DFT results

The neutral silicon vacancy (site 7 of 11) in monoclinic Ge$_4$Si$_{11}$C (Cm) (calculated in a cell of 32 atoms) was studied in GGA-PBEsol, where its electronic DOS in a window of about ±0.4 eV centered on the Fermi energy equals 0.176 states/eV per atom.

Substitutional arsenic on the germanium site (10-fold site) in monoclinic ordered Hf$_{0.25}$Ti$_{0.75}$Ge$_{0.5}$Si$_{1.5}$ (C2) (1 in every 6 substituted) was studied in r²SCAN, where its unit cell dimension a equals 4.912 angstrom, its cell length b equals 8.434 angstrom, its lattice parameter c equals 8.660 angstrom, its average distance from the impurity site to the 10 nearest atoms equals 2.742 angstrom and its ΔV/V (per-atom volumes) equals -0.085 %.

Within MACE-MPA-0+D3(BJ) (machine-learned potential), monoclinic SrGaTaO$_5$ (C2/c) is found to have a bulk modulus of 109 GPa.

The (10$\bar{1}$0) surface plane of trigonal V$_2$W (P$\bar{3}$m1) (slab thickness = 7.3 Å) was studied in r²SCAN, where its electron work function equals 3.88 eV.

The (100) surface plane of orthorhombic Sr$_3$SeTe$_2$ (Immm) (slab thickness = 9.1 Å) was studied in r²SCAN, where its γ$_{surf}$ equals 0.67 J m⁻².

Within PET-OMat-S (machine-learned potential), Ti substituting for Cr (site 2 of 2) in Cr3C2 (Cmcm) (1 in 18) is found to have a substitution energy of -1.03 eV.

A neutral ruthenium antisite on the platinum site in hexagonal Ru$_5$Pt (P$\bar{6}$2m) (calculated in a cell of 36 atoms) was studied in HSE, where its electronic DOS in a window of about ±0.4 eV centered on the Fermi energy equals 0.694 states/eV per atom.

The (100) surface of Ti2RhSi2 (P4/mbm) (12.2 Å film) was studied in r²SCAN, where its avg. NN distance r$_{NN}$ equals 2.460 angstrom, its film thickness (nucleus to nucleus) equals 11.15 angstrom and its minimum interatomic distance equals 2.331 angstrom.

Neutral Vac_{Mn} in AuMn₂N (R-3m) (28-atom supercell, referenced to the pure elements) was studied in GGA-PBEsol, where its defect formation enthalpy ΔH$_f$ equals 0.93 eV.

Within r2SCAN-L, a neutral C interstitial in YTa2N4 (Cmcm) (42-atom cell) is found to have an electronic DOS in a window of about ±0.4 eV centered on the Fermi energy of 0.027 states/eV per atom.

Substitutional zirconium on the niobium site in cubic TiNbV$_4$ (F$\bar{4}$3m) (1 in every 4 substituted) was studied in HSE (remark: doubtful: the cell isn't fully relaxed), where its electronic DOS in a window of about ±0.4 eV centered on the Fermi energy equals 1.308 states/eV per atom.

A neutral Cu vacancy (site 2 of 2) in H2Cu3O2F4 (P21/c) (44-atom cell) was studied in HSE (remark: not the ground state), where its calculated HOMO-LUMO gap equals 1.881 eV, its total magnetic moment per cell equals 11 μB and its maximum site-projected spin moment equals 1.223 μB.

Ga3Al2NP4 (Cm) was studied in GGA-PBEsol, where its conduction-band effective mass equals 0.15 m_0.

Within HSE, a neutral zirconium antisite on the silicon site (site 2 of 3) in tetragonal Zr$_2$PtNi$_3$Si$_4$ (P$\bar{4}$m2) (calculated in a cell of 40 atoms) is found to have an electronic DOS in a window of about ±0.4 eV centered on the Fermi energy of 0.361 states/eV per atom.

Within r²SCAN, monoclinic Zn$_3$Ta$_2$O$_8$ (C2/c) is found to have a ΔE$_f$ of -2.44 eV per atom.

Within HSEsol+SOC, the (11$\bar{2}$0) surface plane of trigonal HfTiNbN$_3$ (P3m1) (slab thickness = 6.2 Å) is found to have an electron work function of 3.22 eV.